DFT results

| Crystal | Case | Method | Remark | Dissolution energy (referenced to the free gas, negative if favorable) [eV] |
|---|---|---|---|---|
| densified amorphous SiO$_{2}$ network | one NO molecule, lowest-energy interstitial site of one cell, centre 2.58 Å from the nearest pristine host atom, shortest contact with the host N···O 2.68 Å | PBE0-D3(BJ) on r²SCAN+rVV10 geometries | not checked against measurements; the glass is a bond-switching model; the search can miss sites where the gas takes an electron or reacts | -0.02 |